Calculated properties

crystalline Mo3ZrN4 on amorphous ZrO2 with 7 O/nm² between them by r2SCAN (remark: a learned potential made the glass) => work function of the parted electrode 4.642 eV
TiC contact, (111) face, on the (0001) face of 4H-SiC, with arsenic on silicon sites at the interface, 3.05×10¹⁴ cm⁻² by r2SCAN (remark: a lone dopant may differ; an idealized interface; this method failed its lab check on Si and Ge) => energy relative to the main interface site (in place of Si, in the interior of 4H-SiC) 2.11 eV, energy relative to the main interface site (in place of Si, in the fifth atomic layer of 4H-SiC) 1.79 eV, energy relative to the main interface site (in place of Si, in the third atomic layer of 4H-SiC) 1.36 eV, energy relative to the main interface site (in place of Si, in the first atomic layer of 4H-SiC) 0.00 eV
cubic NbC(100)/hexagonal InGaO3(10-10) stack by r2SCAN+rVV10 => shortest distance across 2.24 Å, interface dipole -0.61 eV
TiN(001) on MgSiN2(010) (β-NaFeO2 structure) by r2SCAN+rVV10 with HSE06 band edges => electron barrier 2.74 eV
ScSi on BP(001) by r2SCAN with HSE06 band edges (remark: this method failed a lab check: a barrier's change between two contacts on one III–V crystal; this method failed a lab check: a barrier's change between two nitrides or other such compounds on Si or Ge) => electron barrier 0.73 eV, hole barrier 1.22 eV
Fd-3m Fe3O4(111) on Pmn21 Cu2MgSiS4(110) by r2SCAN+rVV10 (remark: this method failed a lab check: work of separation) => work of separation 1.07 J/m²
CoAl on β-Ga2O3(010) by r2SCAN => interface energy 1.04 J/m²
tetragonal ZrSiS(001)/hexagonal Nb3Se4(11-20) stack by r2SCAN+rVV10 => work of separation 0.52 J/m², shortest distance across 2.60 Å, contact potential 0.06 eV